First-principles data

crystal, space group, system, method, remark, result, measured
orthorhombic LaIrAl2 (001) surface, No. 63, 11.0 Å film, DFT (r2SCAN), -, workfunction 3.82 eV, -
orthorhombic In2Ga4AlSb7, No. 44, "point defect Sb_In^{×}, 28-atom cell, from the pure elements", SevenNet-l3i5 (machine-learned potential), -, formation energy 1.05 eV, -
monoclinic RbTiSe2 (001) surface, No. 15, 11.0 Å film, hybrid DFT (HSE06), -, average nearest-neighbor distance ⟨dNN⟩ 2.694 Å; slab thickness between the outermost nuclei 9.704 Å; minimum distance between any two atoms 2.302 Å, -
triclinic ordered GaP0.5Sb0.5, No. 1, "point defect V_Sb^{×} (site 1 of 3), 24-atom cell, from the pure elements", hybrid DFT (HSE06), doubtful: it includes the strain energy of another functional's geometry, formation energy 2.67 eV, -
monoclinic MgCdSSe (010) surface, No. 6, 6.2 Å film, mBEEF, -, calculated min. direct gap 2.847 eV, -
rhombohedral LiSbF6 (10-10) surface, No. 148, 4.5 Å film, DFT (r2SCAN), -, average nearest-neighbor distance ⟨dNN⟩ 1.822 Å; slab thickness between the outermost nuclei 6.708 Å, -
ZrAu, P4/mmm, "Li substituting for Au, 1 in 16", DFT (PBEsol), -, density of states within about 0.4 eV of the Fermi energy 0.926 states/eV per atom, -
SiO2, P21/c, "(001) surface, 12.3 Å film", hybrid DFT (HSE06), -, CBM depth below vacuum 2.02 eV, SiO2 (amorphous): electron affinity 0.9 eV (298 K)